First-principles data

ZnPtZr (P-62m), on the lattice of ZrPtAl
functional: GGA-PBEsol
near-Fermi-level density of states (DOS, window half-width ≈ 0.2 eV): 0.699 states/eV per atom

HfSn3S5Se3 (R3m)
functional: HSE
electron effective mass m*: 0.40 mₑ